DFT results

r2SCAN+rVV10 gives PtGeSe4 (space group C2/m) an RMS atomic displacement (Se, a axis, 298 K) of 0.093 Å, a √⟨u_b²⟩ of Se at 298 K of 0.082 Å and a square root of the c-axis mean-square displacement (MSD) of Se at 298 K of 0.082 Å.
r2SCAN+rVV10 predicts that InSeS (space group P21/c) has a maximum phonon wavenumber of 345 1/cm, a centroid of the phonon DOS of 164 1/cm, a Debye temperature from the mean lattice vibrational frequency of 315 K, a largest gap in the phonon spectrum of 18 1/cm, a ZPE of 30.5 meV/atom and a specific isochoric heat capacity c_v at T = 298 K of 0.310 J g⁻¹ K⁻¹.